Simulation summary

formula & space group & case & method & remark & result \\
\hline
ordered Mg0.5Cd0.25Zn0.25O & P4/mmm & neutral missing Mg atom (site 2 of 2), 32-atom cell & r2SCAN & doubtful: the moment doesn't fit the electron count, so bands are partly filled on this k-mesh & net spin magnetic moment per cell 1 μB; maximum local spin moment 0.099 μB \\
Li8 O16 Se3 Te1 & P2 & neutral missing Li atom (site 3 of 5), 28-atom cell & mBJ & - & net spin magnetic moment per cell 1 μB \\
Cr5 K1 S8 & C2/m & neutral missing S atom (site 2 of 4), 28-atom cell & r2SCAN & not the ground state & net spin magnetic moment per cell 30 μB; maximum local spin moment 2.936 μB \\
Ge1 S2 & I-42d & Li at the Ge position, 1 in 10 & PBEsol & - & net spin magnetic moment per cell 3 μB; maximum local spin moment 0.271 μB \\
Cu1 O7 Rb4 Si2 & P-1 & neutral missing Rb atom (11-fold site), 28-atom cell & PBEsol & - & net spin magnetic moment per cell 1 μB; maximum local spin moment 0.266 μB \\
InVO4-V & - & Hf at the vanadium position, 1 in 4 & r²SCAN+D3(BJ)-ATM & - & net spin magnetic moment per cell 1 μB; maximum local spin moment 0.415 μB \\
M-type LuTaO4 & C2/c & Re substituting for Lu, 1 in 4 & mBEEF & - & net spin magnetic moment per cell 2 μB; maximum local spin moment 1.698 μB \\
B2 CoSi & - & Nb at the Co position, 25% Nb & PBEsol & doubtful & net spin magnetic moment per cell 0.001 μB; maximum local spin moment 0.000 μB \\